Computed values

formula	space group	method	result
C6H9N3OS	P21/c	r²SCAN+rVV10	electron effective mass at 5° from the normal to the ab plane 2.3 m_e; electron mass 5° off the a-axis 5.8 m_e; b-axis electron effective mass 6.0 m_e
Sr2Sb2O2Te3	C2/m, #12	r²SCAN+rVV10	mn* at 11° to the bc-plane normal 0.16 m_e; b-axis electron effective mass 0.36 m_e; electron effective mass at 11° from the c axis 20 m_e
Rb2NaPuCl6	P21/c, #14	r²SCAN+rVV10	b-axis electron effective mass 46 m_e
Al3Cm3Si3O12N2	C2, #5	r²SCAN	electron m* (∥ c) 6.5 m_e; b-axis electron effective mass 20 m_e
C16H16N4O6S2	P-1	r²SCAN+rVV10	electron effective mass me* (2° off the b-axis) 2.1 m_e; electron mass 4° off the a-axis 12 m_e
C15H10O3	Cc, #9	r²SCAN+rVV10	electron mass 13° off the a-axis 4.1 m_e; b-axis electron effective mass 11 m_e; electron effective mass at 13° from the normal to the ab plane 16 m_e
CsRbTe5	Cm	r²SCAN+rVV10	electron mass 23° off the [101] direction 0.092 m_e; electron mass 19° off the [10−1] direction 2.7 m_e; b-axis electron effective mass 3.3 m_e
GaNpBr4	Imma, #74	r²SCAN+rVV10	effective mass of electrons along the crystallographic a axis 7.9 m_e
YBiCr2O8	F222, #22	r²SCAN+U	effective mass of electrons along the crystallographic a axis 4.1 m_e; b-axis electron effective mass 9.7 m_e; electron m* (∥ c) 13 m_e
ZrGeTeSe3	Cmc21, #36	r²SCAN+rVV10	effective mass of electrons along the crystallographic a axis 0.38 m_e; electron m* (∥ c) 1.4 m_e; b-axis electron effective mass 1.6 m_e
NaTlPb2Cl6	R3, #146	r²SCAN+rVV10	effective mass of electrons in the (001) plane 1.5 m_e; electron m* (∥ c) 1.8 m_e
CaCrSi2O6	Pbca	r²SCAN+U	electron m* (∥ c) 6.5 m_e; effective mass of electrons along the crystallographic a axis 18 m_e; b-axis electron effective mass 38 m_e
Ag2CrO2(PO4)	C2/m, #12	r²SCAN+U	b-axis electron effective mass 3.0 m_e; electron mass 6° off the [101] direction 36 m_e
Co3S4	C2/m	r²SCAN	b-axis electron effective mass 1.1 m_e; electron effective mass at 22° from the normal to the ab plane 1.2 m_e; electron mass 4° off the [10−1] direction 2.4 m_e
Bi3AlSb2O11	Pc, #7	r²SCAN	b-axis electron effective mass 2.6 m_e; electron effective mass at 10° from the c axis 2.6 m_e; mn* at 10° to the bc-plane normal 3.7 m_e
NaAlTi3O8	Cm, #8	r²SCAN	b-axis electron effective mass 1.9 m_e; electron mass 2° off the a-axis 4.1 m_e; electron effective mass at 2° from the normal to the ab plane 20 m_e
cerium(IV) bromide (CeBr4)	C2/m, #12	r²SCAN+rVV10	b-axis electron effective mass 27 m_e
ordered Rb2Te0.5S0.5	P4/mmm, #123	r²SCAN+rVV10	effective mass of electrons in the (001) plane 0.37 m_e; electron m* (∥ c) 0.32 m_e
SnAs4Se7	P-3m1, #164	r²SCAN+rVV10	effective mass of electrons in the (001) plane 0.16 m_e; electron m* (∥ c) 1.7 m_e
CuMo3O10·H2O	Pnma, #62	r²SCAN	effective mass of electrons along the crystallographic a axis 3.8 m_e; b-axis electron effective mass 5.5 m_e; electron m* (∥ c) 36 m_e
C38H34Br2P2Pd	P-1	r²SCAN+rVV10	electron mass 10° off the [10−1] direction 7.0 m_e; electron mass 8° off the [101] direction 22 m_e
In2ZrS3	P21/m, #11	r²SCAN+rVV10	b-axis electron effective mass 0.30 m_e; electron effective mass at 7° from the c axis 1.6 m_e; mn* at 7° to the bc-plane normal 3.1 m_e
C17H13N3OS	P21/m	r²SCAN+rVV10	b-axis electron effective mass 4.3 m_e; electron mass 13° off the a-axis 10 m_e; electron effective mass at 13° from the normal to the ab plane 18 m_e
RbErS2	R-3m, #166	r²SCAN+rVV10	effective mass of electrons in the (001) plane 0.47 m_e; electron m* (∥ c) 0.65 m_e
CaGeS2	Pmc21	r²SCAN	b-axis electron effective mass 0.20 m_e; effective mass of electrons along the crystallographic a axis 0.34 m_e; electron m* (∥ c) 0.49 m_e
BaLaCuTeS2	Cmcm, #63	r²SCAN+rVV10	effective mass of electrons along the crystallographic a axis 0.40 m_e; electron m* (∥ c) 0.95 m_e; b-axis electron effective mass 1.7 m_e
CsLiZnCl4	P21/m, #11	r²SCAN+rVV10	electron effective mass at 5° from the normal to the ab plane 0.44 m_e; b-axis electron effective mass 0.47 m_e; electron mass 5° off the a-axis 0.53 m_e
ordered Rb0.5K0.5PbSb	P3m1, #156	r²SCAN+rVV10	effective mass of electrons in the (001) plane 0.22 m_e; electron m* (∥ c) 0.53 m_e
Sr3ZnPtO6	R-3c, #167	r²SCAN	effective mass of electrons in the (001) plane 9.1 m_e; electron m* (∥ c) 6.9 m_e
LiY2MoO6	P21/c, #14	r²SCAN+U	b-axis electron effective mass 1.1 m_e; electron mass 22° off the [101] direction 3.9 m_e; electron mass 13° off the [10−1] direction 9.2 m_e
AlCrF6	R-3, #148	r²SCAN+U	effective mass of electrons in the (001) plane 6.3 m_e; electron m* (∥ c) 3.7 m_e
Tl5I4Cl	I4	r²SCAN+rVV10	effective mass of electrons in the (001) plane 0.39 m_e; electron m* (∥ c) 0.40 m_e